Calculated properties

Ag2MgSiTe4 (space group I-42m) by r²SCAN -> K0 44 GPa
KAlSnSb₂ (space group P3m1) by r2SCAN+rVV10 -> ρ 4.24 g/cc, E_compound − E_competing phases 34 meV per atom, crystal binding energy relative to isolated atoms 3.06 eV/atom
Hg2Se5 (space group C2), temperature: 300 by Boltzmann equation in r2SCAN+rVV10 -> Tr(κL)/3 at room temperature from DFT (r2SCAN) and the Boltzmann transport equation 0.68 W/(m·K), minimum over directions of the lattice thermal conductivity κl at room temperature from r2SCAN Boltzmann transport 0.62 W/(m·K), max/min LTC anisotropy at room temperature (DFT-r2SCAN + BTE) 1.29, mean phonon Γ/ω at room temperature (r2SCAN BTE) 3.18 %, coherence fraction κC/(κP + κC) at room temperature from r2SCAN BTE calculations 18.06 %
ScAsS₃ (space group P2₁/m) by r²SCAN -> calculated Eg 1.01 eV
Na2BiInSe4 (space group P2/c) by HSE -> calculated Eg^dir 1.63 eV
TiAl₅ (space group P6₃22) by r²SCAN -> shear modulus 49 GPa, E-modulus 127 GPa
calcite LuBO₃, (101̄7) slab by r²SCAN -> surface formation energy 1.18 J/m^2
BaAs2O6 (space group P-31m), (2-1-12) surface by r²SCAN -> surface formation energy 0.68 J/m^2